Computed values

- In4NP3, (11-20) thin film, roughly 10 Å in thickness, outermost P sites occupied by Sb: r2SCAN meta-GGA ionization energy 5.05 eV
- Zr3O in R-3c: vdW-DF-cx density of states within about 0.4 eV of the Fermi level 0.620 states/eV per atom
- Zr3RhCo2Ga3 in P-62m, (10-10) surface, 6.0 Å film: HSEsol calculated band gap 0.00 eV
- (100)-oriented VSiSb surface in P4/nmm, d_slab = 3.5 Å: r2SCAN meta-GGA surface energy 1.28 J/m2
- ordered LuSe0.75S0.25 in Pm-3m: PET-MAD-S 1.6 (machine-learned potential) volume 21.5 Å³/atom
- ordered Mg0.8Zn0.2Rh in P4/mmm: DFT (PBEsol) lowest optical phonon at the zone centre (negative if imaginary) 68.10 cm⁻¹
- ScIn2Al2N5 in Cm, neutral vacant indium site (site 1 of 2), vs. pure elements, 30 atoms/cell: PET-OMat-S (machine-learned potential) formation energy 3.42 eV
- Ti2MnIr2CuGa2 in P-4m2, neutral iridium antisite on the copper site, 32-atom host supercell: HSE06 hybrid DFT density of states within about 0.4 eV of the Fermi level 0.233 states/eV per atom
- Sr4Sb2N in I4/mmm: HISS density of states within about 0.2 eV of the Fermi level 0.509 states/eV per atom
- (110)-oriented Sc2RuNi surface in P4/mmm, d_slab = 6.7 Å: r2SCAN meta-GGA work function 4.05 eV
- CaMg6La in P-6m2, Pb substituting for Mg (site 1 of 2), 1 in 36: DFT (PBEsol) substitution energy -0.90 eV
- RbNa2Bi in Pmmn: CAM-B3LYP calculated widest gap near the Fermi level 2.449 eV, calculated gap between filled and empty levels 2.449 eV
- Zr2Ta3Ge4 in P21/c, (010) surface, 3.5 Å film: HSE06 hybrid DFT work function 4.11 eV
- Y5Rh2Ag in Fmmm, Mg substituting for Ag, 1 in 4: r2SCAN meta-GGA lattice constant a 10.87 Å, lattice constant b 10.88 Å, lattice constant c 13.63 Å, mean distance from the doped site to its 10 nearest neighbours 3.344 Å, change in volume per atom 1.227 %
- (10-10)-oriented Pt2Ga2Al surface in P-3m1, d_slab = 11.0 Å: HSE06 hybrid DFT (remark: doubtful: it includes the strain energy of another functional's geometry) surface energy 1.65 J/m2
- Nb2PdAl3 in P63/mmc: r2SCAN meta-GGA volume 15.6 Å³/atom
- KNaS in P4/nmm: evGW0@PBEsol calculated widest gap near the Fermi level 4.285 eV, calculated gap between filled and empty levels 4.285 eV
- LaPd6Cu6 in C2/m, neutral vacant palladium site (site 3 of 3), vs. pure elements, 26 atoms/cell: optB88-vdW (remark: doubtful: it includes the strain energy of another functional's geometry) formation energy 1.44 eV
- NaY2AgSe4 in P2/m, neutral silver antisite on the selenium site (next to 1 Ag, 2 Na and 3 Y), 32-atom host supercell: DFT (PBEsol) (remark: doubtful: the moment doesn't fit the electron count, so bands are partly filled on this k-mesh) net spin moment of the cell 0.555 μB, largest spin moment on one atom 0.059 μB
- Pt4ZnAu3 in Fmm2: r2SCAN meta-GGA density of states within about 0.4 eV of the Fermi level 0.698 states/eV per atom, shear modulus (Hill average) 38.39 GPa, Young's modulus (Hill average) 108.2 GPa, energy of mixing from PtZn and PtAu in the Pmmn structure -13.00 meV/atom, Poisson's ratio (Hill average) 0.409, longitudinal speed of sound in a polycrystal 3.650 km/s
- IrCo2Ni2Al5 in P4mm: DFT (PBEsol) volume 11.9 Å³/atom
- (110)-oriented RbHgBr3 surface in C2/m, d_slab = 8.3 Å: MS0 electron affinity 3.86 eV
- La2YNi in P4mm, Fe substituting for Ni, 1 in 8: HSE06 hybrid DFT (remark: doubtful: it includes the strain energy of another functional's geometry) substitution energy 2.42 eV
- (100)-oriented BaAg2Ge2 surface in I4/mmm, d_slab = 6.8 Å: r2SCAN meta-GGA density of states within about 0.2 eV of the Fermi level 0.416 states/eV per atom